{"compound": "fluorinated monoclinic ZrO2(-111), with 18.0 F per nm²", "system": "reaction Zr* + 4 F* + 4 HNMe2(g) → Zr vacancy + Zr(NMe2)4(g) + 4 HF(g) at a top Zr atom (originally bonded to 6 F; already out on the surface, 6.4 Å from its lattice site), in a rebuilt form of the surface, 1.33 nm² cell", "method": "HSE06-D3(BJ)//r2SCAN+rVV10", "remark": "r2SCAN+rVV10 missed its lab check on which materials etch; the surface has many rebuilt forms, and lower ones may exist; the surface is metastable, as it has a lower form", "total reaction energy per atom removed [eV]": 7.09}